Calculated properties

At the r²SCAN level, monoclinic CaGe₂NbO₇ [C2] shows a hole eff. mass (15° from [101]) of 5.6 m0, a hole effective mass along the b axis of 32 m0 and a hole eff. mass (6° from [101̄]) of 36 m0.

According to r2SCAN+rVV10, monoclinic UY₂Na₂Te₆ [C2/m] has a hole eff. mass (10° from [101]) of 1.3 m0, a hole effective mass along the b axis of 4.9 m0 and a hole eff. mass (13° from [101̄]) of 7.3 m0.

At the r²SCAN level, LaBN2 [R-3c] shows a hole effective mass mh* in the (001) plane of 1.7 m0 and a hole effective mass along [001] of 0.94 m0.

At the r2SCAN+rVV10 level, trigonal Fr₂PoO₃ [P3̄] shows a hole effective mass mh* in the (001) plane of 4.9 m0 and a hole effective mass along [001] of 2.7 m0.

According to r2SCAN+U, monoclinic TaTiO₄ [P2₁/c] has a hole effective mass along [001] of 4.7 m0 and a hole effective mass along the b axis of 5.3 m0.

At the r2SCAN+rVV10 level, triclinic C₁₃H₁₆AgClN₂ [P1̄] shows a hole effective mass mh* at 13° from the (100) normal of 9.1 m0, an effective hole mass along a direction 13 degrees from the crystallographic b axis of 18 m0 and a hole effective mass at 10° from the normal to the ab plane of 38 m0.

At the r2SCAN+rVV10 level, ThOI [R-3m] shows a hole effective mass mh* in the (001) plane of 1.6 m0 and a hole effective mass along [001] of 8.0 m0.

According to r2SCAN+rVV10, rhombohedral Pb₂LiNaCl₆ [R3] has a hole effective mass mh* in the (001) plane of 2.4 m0 and a hole effective mass along [001] of 6.3 m0.

According to r2SCAN+rVV10, Cs2SnI4 [I4/mmm] has a hole effective mass mh* in the (001) plane of 0.082 m0.

According to r2SCAN+rVV10, rhombohedral Al₂MgS₄ [R3̄m] has a hole effective mass mh* in the (001) plane of 1.6 m0.

At the r²SCAN level, orthorhombic InScCa₂O₅ [Cmc2₁] shows a hole effective mass along [001] of 1.1 m0, an a-axis hole effective mass of 3.8 m0 and a hole effective mass along the b axis of 46 m0.

At the r2SCAN+rVV10 level, monoclinic C₁₃H₉NOS [P2₁] shows a hole effective mass along the b axis of 3.2 m0, an a-axis hole effective mass of 4.8 m0 and a hole effective mass mh* normal to the (001) plane of 21 m0.

According to r2SCAN+rVV10, K5PaS5 [C2/m] has a hole effective mass along the b axis of 3.2 m0, a hole effective mass at 5° from the normal to the ab plane of 8.5 m0 and a mh* (5° from a) of 17 m0.

According to r2SCAN+rVV10, trigonal Ca₂I₃Br [P3̄m1] has a hole effective mass mh* in the (001) plane of 2.6 m0 and a hole effective mass along [001] of 0.52 m0.

According to r²SCAN, monoclinic AlBaF₅ [C2/c] has a hole effective mass mh* at 4° from the (100) normal of 5.2 m0 and a hole effective mass along the b axis of 7.0 m0.

According to r2SCAN+rVV10, orthorhombic Sn₃BaS₄ [Cmcm] has a hole effective mass along [001] of 0.13 m0, an a-axis hole effective mass of 0.28 m0 and a hole effective mass along the b axis of 0.54 m0.

At the r2SCAN+rVV10 level, CsTlI4 [P21/c] shows a hole effective mass along [001] of 0.50 m0 and a hole effective mass along the b axis of 7.6 m0.

At the r2SCAN+rVV10 level, AgCd2GaTe4 [I-42m] shows a hole effective mass mh* in the (001) plane of 0.63 m0 and a hole effective mass along [001] of 0.46 m0.

At the r2SCAN+U level, Ba3Sn2MoO9 [C2/m] shows a hole effective mass along the b axis of 3.2 m0, a hole effective mass along [001] of 5.0 m0 and an a-axis hole effective mass of 14 m0.

According to r2SCAN+rVV10, K3PaV2Se6 [C2/m] has a hole eff. mass (6° from [101]) of 21 m0, a hole eff. mass (15° from [101̄]) of 34 m0 and a hole effective mass along the b axis of 37 m0.

According to r2SCAN+rVV10, triclinic C₁₆H₁₂N₂O [P1̄] has a mh* (8° from a) of 6.2 m0, a hole effective mass mh* at 24° from the b* axis of 22 m0 and a hole eff. mass (13° from [011]) of 31 m0.

According to r²SCAN, Li3Sc2USe6 [C2/m] has a mh* (2° from a) of 7.4 m0 and a hole effective mass along the b axis of 7.9 m0.

According to r2SCAN+rVV10, InBr3 [R-3] has a hole effective mass mh* in the (001) plane of 2.6 m0 and a hole effective mass along [001] of 4.3 m0.

According to r2SCAN+U, monoclinic MnNiO₂F₂ [P2/c] has a hole effective mass mh* at 2° from the (100) normal of 3.2 m0 and a hole eff. mass (2° from c) of 42 m0.

According to r2SCAN+U, orthorhombic Cr₂O₅ [P2₁2₁2₁] has an a-axis hole effective mass of 2.9 m0, a hole effective mass along the b axis of 6.2 m0 and a hole effective mass along [001] of 8.6 m0.

At the r2SCAN+rVV10 level, tetragonal TaCu₂NaSe₄ [P4̄2m] shows a hole effective mass mh* in the (001) plane of 0.55 m0.

According to r2SCAN+rVV10, Bi2CuScSe5 [Cmc21] has an a-axis hole effective mass of 0.39 m0, a hole effective mass along [001] of 1.9 m0 and a hole effective mass along the b axis of 18 m0.

At the r2SCAN+rVV10 level, monoclinic SnSiSe₃ [P2₁/c] shows a hole effective mass along the b axis of 0.42 m0, a hole eff. mass (7° from c) of 1.1 m0 and a hole effective mass mh* at 7° from the (100) normal of 3.5 m0.

According to r²SCAN, monoclinic RhSr₈Si₂O₁₄ [C2] has a hole effective mass along [001] of 17 m0.

According to r²SCAN, SrO2 [I4/mmm] has a hole effective mass mh* in the (001) plane of 5.1 m0 and a hole effective mass along [001] of 1.4 m0.

According to r2SCAN+rVV10, orthorhombic AlNd₃S₆ [Cmc2₁] has a hole effective mass along [001] of 0.60 m0, an a-axis hole effective mass of 5.8 m0 and a hole effective mass along the b axis of 7.1 m0.

At the r2SCAN+U level, monoclinic MnNiBi₂O₆ [C2/c] shows a hole eff. mass (13° from c) of 1.4 m0, a hole effective mass mh* at 13° from the (100) normal of 2.2 m0 and a hole effective mass along the b axis of 5.0 m0.